First-principles data

compound, symmetry, case, functional, remark, result
CaPdAgSn2, I-4m2, -, HSE06, doubtful: it includes the strain energy of another functional's geometry, energy of formation -0.49 eV/atom
Ga7Bi2 intermetallic, "P-31m, trigonal", -, PBEsol, -, calculated band gap 0.00 eV
HfZrIr2Co2Cd2, "P-4m2, tetragonal", -, MACE-MPA-0 (machine-learned potential), -, bulk modulus 162 GPa
Pd2PtC2 (palladium platinum carbide), "C2, monoclinic", -, PBEsol, -, density of states within about 0.2 eV of the Fermi level 0.444 states/eV per atom
TiMoIrSi3 (titanium molybdenum iridium silicide), "Amm2, orthorhombic", -, PBEsol, -, volume 14.0 Å³/atom
FeCoAl, P63/mmc, -, MACE-MPA-0 (machine-learned potential), -, bulk modulus 176 GPa
Ni2AgCu3 intermetallic, "P4/mmm, tetragonal", -, AM05, doubtful: it includes the strain energy of another functional's geometry, energy of formation 0.08 eV/atom
KRhCl6 (potassium rhodium chloride), "R-3, rhombohedral", -, SevenNet-0 (machine-learned potential), doubtful: it relaxed to a cell whose proportions differ from the given one's by over 8%, lowest optical phonon at the zone centre (negative if imaginary) 10.58 cm⁻¹
NiZrO3, R-3, -, r²SCAN, -, largest spin moment on one atom 1.672 μB
Sn4GeS4Se6, "P3m1, trigonal", -, OFR2, -, calculated band gap 0.15 eV
Pb3GeSe4, Pm, P1 order, rVV10, -, energy relative to the Pm order -0.001 meV/atom
CoFePdNi, P2/m, -, r²SCAN, doubtful: the cell isn't fully relaxed, lowest optical phonon at the zone centre (negative if imaginary) 107.2 cm⁻¹